Computed values

Formula & Space group & System & Theory & Remark & Initial shear modulus [GPa] \\
\hline
Ru & P63/mmc & in shear on (0001) along [1-100], other stresses relaxed & DFT (r2SCAN) & - & 199 \\
Pt (platinum) & Fm$\bar{3}$m, #225 & in shear on (001) along [100], other stresses relaxed & DFT (r2SCAN) & a lower, probably false magnetic state was set aside & 51 \\
Al$_{3}$Sc (scandium trialuminide) & Pm$\bar{3}$m, #221 & L12 structure, in shear on (111) along [1-10], other stresses relaxed & DFT (r2SCAN) & - & 85 \\
Si (silicon) & Fd$\bar{3}$m, #227 & in shear on (110) along [1-10], other stresses relaxed & DFT (r2SCAN) & - & 54 \\
LiNbO$_{3}$ (lithium niobate) & R3c, #161 & LiNbO3-type structure, in shear on (0001) along [2-1-10], other stresses relaxed & DFT (r2SCAN) & - & 59 \\
ZrN (zirconium nitride) & Fm$\bar{3}$m, #225 & in shear on (001) along [110], other stresses relaxed & DFT (r2SCAN) & - & 126 \\
ZnO (zinc oxide) & P6$_{3}$mc, #186 & wurtzite structure, in shear on (10-11) along [-12-10], other stresses relaxed & DFT (r2SCAN) & - & 40 \\
Cu (copper) & Fm$\bar{3}$m, #225 & in shear on (001) along [110], other stresses relaxed & DFT (r2SCAN) & - & 92 \\
Au (gold) & Fm$\bar{3}$m, #225 & in shear on (001) along [100], other stresses relaxed & DFT (r2SCAN) & - & 23.7 \\
Rh & Fm-3m & in shear on (111) along [-1-12], other stresses relaxed & DFT (r2SCAN) & - & 144 \\
TaN (tantalum nitride) & P$\bar{6}$m2, #187 & WC-type structure, in shear on (10-11) along [-12-10], other stresses relaxed & DFT (r2SCAN) & - & 239 \\
CoSi$_{2}$ (cobalt disilicide) & Fm$\bar{3}$m, #225 & fluorite-type structure, in shear on (001) along [100], other stresses relaxed & DFT (r2SCAN) & - & 104 \\